DFT results

compound, space group, case, functional, remark, result
monoclinic GaRu2B, "C2/c, monoclinic", "Cu_Ru, on 1 of 12 sublattice sites", r²SCAN, -, density of electronic states g(E) within roughly 0.4 eV on either side of the Fermi level 0.400 states/eV per atom
hexagonal CrHf4N3, "P6_3/mmc, hexagonal", "C_N (site 2 of 2), 16.7% C-doped", GGA-PBEsol, -, density of electronic states g(E) within roughly 0.4 eV on either side of the Fermi level 0.439 states/eV per atom; spin polarisation near the Fermi level 7.14 %; largest on-site spin moment 2.239 μB
monoclinic Al8Ag4Y, "C2/m, monoclinic", -, MS2, -, density of electronic states g(E) within roughly 0.4 eV on either side of the Fermi level 0.293 states/eV per atom
orthorhombic Ag2Ca, "Imma, orthorhombic", -, r²SCAN, -, density of electronic states g(E) within roughly 0.4 eV on either side of the Fermi level 0.392 states/eV per atom
hexagonal Cu7Ni2, "P-62m, hexagonal", "Cu_Ni^0, 27 atoms per supercell", HISS, -, density of electronic states g(E) within roughly 0.4 eV on either side of the Fermi level 0.268 states/eV per atom
TaMoC2, P-6, "neutral Ta vacancy (site 2 of 3), 36-atom cell", SG4, -, density of electronic states g(E) within roughly 0.4 eV on either side of the Fermi level 0.386 states/eV per atom
YbPtBi, F-43m, "Al substituting for Pt, 1 in 16", HSE, doubtful, density of electronic states g(E) within roughly 0.4 eV on either side of the Fermi level 0.809 states/eV per atom
tetragonal Hf3Si2, "P4/mbm, tetragonal", "Y_Hf (6-fold site), on 1 of 18 sublattice sites", r2SCAN-L, -, density of electronic states g(E) within roughly 0.4 eV on either side of the Fermi level 0.666 states/eV per atom
L21 AlCo2Ta, -, "Cr_Al, on 1 of 8 sublattice sites", BEEF-vdW, -, density of electronic states g(E) within roughly 0.4 eV on either side of the Fermi level 0.443 states/eV per atom; spin polarisation near the Fermi level 36.12 %; net spin magnetic moment per cell 18.99 μB; largest on-site spin moment 2.644 μB
SnSi4CGe4, I-4m2, -, HSE, -, density of electronic states g(E) within roughly 0.4 eV on either side of the Fermi level 0.114 states/eV per atom
La2PtN2, Fmmm, -, vdW-DF3-opt1, -, density of electronic states g(E) within roughly 0.4 eV on either side of the Fermi level 0.191 states/eV per atom
V3SiC, Cmcm, "N substituting for C, 1 in 6", MS-B86bl, -, density of electronic states g(E) within roughly 0.4 eV on either side of the Fermi level 0.600 states/eV per atom